Q: What does TPSS give for a neutral Al vacancy (site 2 of 5) in GaAl5N6 [Cm] (36-atom cell)?
A: The total spin magnetic moment of the cell is 3 μ_B and the highest spin magnetic moment among all atomic sites is 0.473 μ_B.

Task: estimate the DFT-LDA result for the neutral point defect V_As in Al₂AsP [P4̄m2, tetragonal] (supercell size: 32 atoms) (remark: doubtful: the moment doesn't fit the electron count, so bands are partly filled on this k-mesh).
Answer: total spin magnetic moment of the cell 0.887 μ_B and highest spin magnetic moment among all atomic sites 0.145 μ_B

Q: What does DFT (r2SCAN) give for Sn substituting for Ga in a sheet of NiGa2S4 (1 in 8) (remark: not the ground state; doubtful: the moment doesn't fit the electron count, so bands are partly filled on this k-mesh)?
A: The total spin magnetic moment of the cell is 7.875 μ_B and the highest spin magnetic moment among all atomic sites is 1.395 μ_B.

Task: estimate the DFT (PBE) result for the neutral point defect V_Zr in HfO₄Zr [P4̄m2, tetragonal] (+2.4% biaxial strain in the (001) plane, 24-atom supercell).
Answer: total spin magnetic moment of the cell 4 μ_B

Task: estimate the DFT-LDA result for the point defect Si_N (next to 2 In, 3 Sc and 1 Y) in InN₄Sc₂Y [I4̄m2, tetragonal] (site fraction 1/16) (remark: doubtful).
Answer: total spin magnetic moment of the cell 0.333 μ_B and highest spin magnetic moment among all atomic sites 0.143 μ_B

Task: estimate the DFT-LDA result for Zn substituting for In in InOF [Fddd] (1 in 8).
Answer: total spin magnetic moment of the cell 0.927 μ_B and highest spin magnetic moment among all atomic sites 0.179 μ_B

Task: estimate the LAK result for the neutral point defect Geᵢ in hexagonal Bi₂Ge₂Te₅ (supercell size: 36 atoms) (remark: doubtful: the moment doesn't fit the electron count, so bands are partly filled on this k-mesh).
Answer: total spin magnetic moment of the cell 0.666 μ_B and highest spin magnetic moment among all atomic sites 0.060 μ_B

Q: What does DFT-LDA give for the point defect S_P (site 1 of 4) in Al₅AsP₄ [R3m, rhombohedral] (site fraction 1/12) (remark: doubtful)?
A: The total spin magnetic moment of the cell is 0.000 μ_B and the highest spin magnetic moment among all atomic sites is 0.000 μ_B.

Task: estimate the DFT (PBE) result for the neutral point defect V_As in Al₄AsP₃ [R3m, rhombohedral] (supercell size: 32 atoms) (remark: doubtful).
Answer: total spin magnetic moment of the cell 0.921 μ_B

Q: What does PBE+D3(BJ) give for the point defect Sb_Si in As₄Be₂GeSi [I4̄, tetragonal] (site fraction 1/5) (remark: doubtful)?
A: The total spin magnetic moment of the cell is 0.276 μ_B and the highest spin magnetic moment among all atomic sites is 0.018 μ_B.

Task: estimate the DFT (r2SCAN) result for the neutral point defect V_Ga (site 1 of 5) in AlGa₅Sb₆ [P3m1, trigonal] (supercell size: 36 atoms) (remark: doubtful).
Answer: total spin magnetic moment of the cell 1.001 μ_B

Task: estimate the r2SCAN+D3(BJ) result for a neutral F vacancy (next to 4 Cs and 2 Rb) in Cs3RbF4 [Pm-3m] (32-atom cell).
Answer: total spin magnetic moment of the cell 1 μ_B and highest spin magnetic moment among all atomic sites 0.022 μ_B

Q: What does AM05 give for Se substituting for Cl in CsO3Cl [P21/m] (25% Se)?
A: The total spin magnetic moment of the cell is 1 μ_B and the highest spin magnetic moment among all atomic sites is 0.247 μ_B.

Task: estimate the DFT-LDA result for the neutral point defect V_Zn (site 1 of 4) in GeN₈Si₃Zn₄ [P1, triclinic] (supercell size: 32 atoms).
Answer: total spin magnetic moment of the cell 2 μ_B and highest spin magnetic moment among all atomic sites 0.507 μ_B

Q: What does rSCAN give for the neutral point defect V_Ga (next to 1 As and 3 P) in Al₂AsGa₃P₄ [Imm2, orthorhombic] (supercell size: 30 atoms) (remark: doubtful: the moment doesn't fit the electron count, so bands are partly filled on this k-mesh)?
A: The total spin magnetic moment of the cell is 1.224 μ_B and the highest spin magnetic moment among all atomic sites is 0.194 μ_B.

Task: estimate the PBE+D3(BJ) result for Sb substituting for Se (site 1 of 4) in Cd3Se2Te [P3m1] (8.33% Sb) (remark: doubtful).
Answer: total spin magnetic moment of the cell 0.001 μ_B and highest spin magnetic moment among all atomic sites 0.000 μ_B